Mo<sub>2</sub>NbTa in F-43m | SevenNet-l3i5 (machine-learned potential) | lowest optical phonon frequency at Γ (imaginary shown as negative) 113.4 1/cm
SnNa<sub>2</sub>GeCl<sub>6</sub> in R3, lattice parameters set to Na<sub>2</sub>SnGeBr<sub>6</sub> values | PET-MAD-S 1.6 (machine-learned potential) (remark: doubtful: a control may not isolate what it is meant to, or may not be quite as described) | lowest optical phonon frequency at Γ (imaginary shown as negative) 25.50 1/cm
AlLaPAs in R3m | MACE-MPA-0+D3(BJ) (machine-learned potential) | lowest optical phonon frequency at Γ (imaginary shown as negative) -34.94 1/cm
Cu<sub>3</sub>Li in Pm-3m | PBEsol | lowest optical phonon frequency at Γ (imaginary shown as negative) 174.3 1/cm
CF<sub>5</sub>NS<sub>2</sub> in P-1, pressurized to 2 GPa | r2SCAN+D3(BJ) | lowest optical phonon frequency at Γ (imaginary shown as negative) 50.71 1/cm
kotulskite (palladium monotelluride) in P6<sub>3</sub>/mmc | r2SCAN | lowest optical phonon frequency at Γ (imaginary shown as negative) 71.88 1/cm
trimanganese silicide in Pm-3m, lattice parameters set to Mn<sub>3</sub>Ge values | SevenNet-0 (machine-learned potential) | lowest optical phonon frequency at Γ (imaginary shown as negative) -104.2 1/cm
Al<sub>4</sub>Ag in R-3m, lattice parameters set to CoAl<sub>4</sub> values | r2SCAN | lowest optical phonon frequency at Γ (imaginary shown as negative) 92.19 1/cm
chalcopyrite copper gallium telluride, uniaxial [110] strain of -3% | r2SCAN | lowest optical phonon frequency at Γ (imaginary shown as negative) 58.90 1/cm
ZnBe<sub>2</sub>Se<sub>3</sub> in Cc, biaxial ε<sub>∥</sub> = +3.6%, (001) plane | PBEsol | lowest optical phonon frequency at Γ (imaginary shown as negative) 73.88 1/cm | mean clamped-ion dielectric constant 6.535 | mean long-wavelength refractive index 2.556
SnTiS<sub>3</sub>Se in Pm, pressurized to 2 GPa | r2SCAN+D3(BJ) | lowest optical phonon frequency at Γ (imaginary shown as negative) -52.27 1/cm
CuIn3N2S2 in P-4m2 | rev-vdW-DF2 | lowest optical phonon frequency at Γ (imaginary shown as negative) 58.58 1/cm
ZrRhCuSn in F-43m | HSE06 | lowest optical phonon frequency at Γ (imaginary shown as negative) 104.4 1/cm
LiO2 in P21/c | HSE06 | lowest optical phonon frequency at Γ (imaginary shown as negative) 51.53 1/cm
NbCuO<sub>3</sub> in C2/m, biaxial ε<sub>∥</sub> = +2.4%, (001) plane | r2SCAN | lowest optical phonon frequency at Γ (imaginary shown as negative) 33.69 1/cm
La2Pd2Si in Immm | PET-OMAD-S (machine-learned potential) | lowest optical phonon frequency at Γ (imaginary shown as negative) 71.50 1/cm